DFT results

Calculations on TaSb (P213) with DFT-HSE06 yield a ν_H of 0.304, a polycrystalline longitudinal sound velocity of 4.508 km s⁻¹, an isotropic aggregate V_S of 2.393 km s⁻¹ and an elastic Debye temperature θ_D of 295.0 K.
With DFT-HSE06, we obtain for Ti5In4Al (P4/mmm) (remark: doubtful: it includes the strain energy of another functional's geometry) a ΔE_f of -0.28 eV atom⁻¹.
Calculations on trigonal MgCd3SeTe3 (P3m1, trigonal) (-2.4% (0001) biaxial strain) with DFT-r2SCAN yield a volume of 32.3 Å³ per atom.
Calculations on rhombohedral Ga4BP5 (R3m, rhombohedral) with DFT-PBEsol yield a m_h* (harmonic average over directions) of 0.224 mₑ.